DFT results

| formula | system | method | remark | result |
|---|---|---|---|---|
| (0001)-oriented α-Al2O3 with its surface hydroxylated to 15.3 bridging OH per nm² | surface O atom (bonded to H and 2 Al, and to Al of the adsorbate; level with the adsorbate-free surface's top heavy atom; one of 2 alike) beside the adsorbed product of the step O-AlCl2* + H2O → O-AlCl(OH)* + HCl (earlier: AlCl3 monomer binds at O-H and loses Cl as HCl), surface concentration Γ = 0.73 nm⁻² | PBEsol ΔSCF on r2SCAN+rVV10 geometries | its lab check passed, but had no case like this; the product may have lower forms | O 1s core-level binding energy (CLBE, from the surface's pre-adsorption vacuum level, aligned to one measured peak) 536.56 eV; ΔE_B(O 1s) relative to the substrate line 2.22 eV |
| amorphous HfO2 with 6.7 OH per nm² | O atom (bonded to C, and to Hf of the surface) of intact adsorbed CF3COOH, coverage 0.84 per nm² | PBEsol ΔSCF on r2SCAN+rVV10 geometries | its lab check passed, but had no case like this; one small patch, and a learned potential made the glass; at best metastable, as a reacted form is lower; a bond of the surface opens | O 1s core-level binding energy (CLBE, from the surface's pre-adsorption vacuum level, aligned to one measured peak) 535.99 eV; ΔE_B(O 1s) relative to the substrate line 1.48 eV |
| (2×2)-O_fcc/Ir(111) at θ_O = 0.25 | surface O atom (bonded to 2 Ir, and to Ta of the adsorbate; 0.5 Å above the adsorbate-free surface's top heavy atom) beside reacted Ta(NMe2)5 (split into C10H28N5Ta (on Ir and O) and 2 × H (on Ir)), surface concentration Γ = 0.98 nm⁻² | RPBE ΔSCF on r2SCAN+rVV10 geometries | its lab check passed, but had no case like this; other products may be lower | O 1s XPS peak position on a Fermi-referenced binding-energy scale calibrated with one measured line 529.72 eV |
| dried a-SiO2 with strained, exposed Si atoms and 1.4 free OH groups per nm² | O atom (in C4H10O3P; bonded to P; accepting an H bond from O) of reacted BuPO3H2 (split into C4H10O3P (on Si) and H (on O)), surface concentration Γ = 0.69 nm⁻² | r2SCAN ΔSCF on r2SCAN+rVV10 geometries | its lab check passed, but had no case like this; one small patch, and a learned potential made the glass; the surface is metastable, as it has a lower form; other products may be lower | O 1s core-level binding energy (CLBE, from the surface's pre-adsorption vacuum level, aligned to one measured peak) 537.14 eV; ΔE_B(O 1s) relative to the substrate line -1.03 eV; initial-state contribution to the O 1s core-level shift relative to the substrate peak -0.94 eV; relaxation contribution to the O 1s chemical shift with respect to the substrate peak -0.09 eV |
| H-covered Si(100)-p(2×1) with all dimers doubly occupied (one H per dimer Si) | O atom (in C3H6O2; bonded to H and C) of reacted EtCOOH (inserted into a surface Si-Si bond), surface concentration Γ = 0.85 nm⁻² | r2SCAN ΔSCF on r2SCAN+rVV10 geometries | other products may be lower | O 1s core-level binding energy (CLBE, from the surface's pre-adsorption vacuum level, aligned to one measured peak) 537.54 eV |
| a-Al2O3 between two Mo(110) contacts (6.2 extra O/nm²) | O atom (bonded to 3 Al at 1.77 to 2.07 Å; 1.7 Å from the defect's centre; 3.1 Å into the amorphous Al2O3 from the electrode's outer plane) at an O vacancy (3.9 Å into the amorphous Al2O3 from the electrode's outer plane) in a stack | LAK ΔSCF on r2SCAN geometries | atoms' shifts narrowly missed their lab check; one small model of the interface; the stack has a lower, rebuilt form; includes a wider rearrangement of the stack; the oxide's binding energies are probably too high | Fermi-level-referenced O 1s binding energy (calibrated with one measured line) 531.88 eV |
| a-InGaZnO4 (6.9 OH/nm²) | surface O atom (bonded to Ga, and to Si of the adsorbate; 0.4 Å below the adsorbate-free surface's top heavy atom; one of 2 alike) beside the adsorbed product of the step O-H* + O-Si(SiCl3)Cl2* → (O)2Si(SiCl3)Cl* + HCl (earlier: Si2Cl6 binds at O-H and loses Cl as HCl; SiCl3 = trichlorosilyl), surface concentration Γ = 0.86 nm⁻² | HSE06 ΔSCF on r2SCAN+rVV10 geometries | its lab check passed, but had no case like this; one small patch, and a learned potential made the glass; the surface is metastable, as it has a lower form; the product may have lower forms | O 1s core-level binding energy (CLBE, from the surface's pre-adsorption vacuum level, aligned to one measured peak) 536.00 eV; ΔE_B(O 1s) relative to the substrate line 1.47 eV |
| β-Si3N4(0001) slab terminated by 6.0 NH2 and 6.0 NH per square nanometer of surface | O atom (in C5MoO5; bonded to C; 2.7 Å above the adsorbate-free surface's top heavy atom; one of 4 alike) of the adsorbed product of the step Mo(CO)6 → Mo(CO)5* + CO, surface concentration Γ = 0.67 nm⁻² | PBEsol ΔSCF on r2SCAN+rVV10 geometries | its lab check passed, but had no case like this; the product may have lower forms | O 1s core-level binding energy (CLBE, from the surface's pre-adsorption vacuum level, aligned to one measured peak) 537.29 eV |
| pristine Ru(0001) | O atom (in Cl2MoO; bonded to Mo, and to Ru of the surface) of the adsorbed product of the step MoO2Cl2 → MoOCl2* + O*, surface concentration Γ = 0.99 nm⁻² | PBEsol ΔSCF on r2SCAN+rVV10 geometries | its lab check passed, but had no case like this; the product may have lower forms | O 1s XPS peak position on a Fermi-referenced binding-energy scale calibrated with one measured line 530.39 eV |
| hydroxylated wurtzite ZnO(0001), with 5.6 bridging OH per nm² | surface O atom (bonded to H and Zn, and to Zn of the adsorbate; accepting an H bond from O; 0.6 Å above the adsorbate-free surface's top heavy atom) beside the adsorbed product of the step O-ZnEt* + O3 → O-Zn(CH2CH2-OOOH)* (earlier: ZnEt2 binds at O-H and loses Et as C2H6), coverage 0.92 per nm² | HSE06 ΔSCF on r2SCAN+rVV10 geometries | its lab check passed, but had no case like this; the slab has an unscreened polarization field; the slab's own field lowers the top's lines by roughly 0.2 eV against the substrate's; the product may have lower forms | O 1s core-level binding energy (CLBE, from the surface's pre-adsorption vacuum level, aligned to one measured peak) 534.84 eV; ΔE_B(O 1s) relative to the substrate line 1.73 eV |
| pristine TiN (100) facet | O atom (bonded to C, and to Ti of the surface; one of 2 alike) of intact adsorbed CO2, surface concentration Γ = 0.86 nm⁻² | r2SCAN ΔSCF on r2SCAN+rVV10 geometries | its lab check passed, but had no case like this | O 1s XPS peak position on a Fermi-referenced binding-energy scale calibrated with one measured line 531.47 eV |
| hydroxylated anatase TiO2(001), with 4.7 terminal OH per nm² | surface O atom (bonded to Ti; accepting an H bond from N, accepting 2 H bonds from O; 0.2 Å below the adsorbate-free surface's top heavy atom) beside reacted NH3 (turned into NH4 (with H from the slab, with no bond to the surface)), coverage 0.78 per nm² | r2SCAN ΔSCF on r2SCAN+rVV10 geometries | the real surface's full reconstruction is left out; other products may be lower | O 1s core-level binding energy (CLBE, from the surface's pre-adsorption vacuum level, aligned to one measured peak) 535.31 eV; ΔE_B(O 1s) relative to the substrate line -0.34 eV; initial-state contribution to the O 1s core-level shift relative to the substrate peak -0.70 eV; relaxation contribution to the O 1s chemical shift with respect to the substrate peak 0.36 eV |